| crystal | theory | valence offset (film less substrate) [eV] | conduction offset (film less substrate) [eV] |
|---|---|---|---|
| orthorhombic Sr2PdO3 (001) on a tetragonal Th2N2Te (101) substrate, coincidence cell 2 | r2SCAN+rVV10 with HSE06 band edges | -1.48 | -1.50 |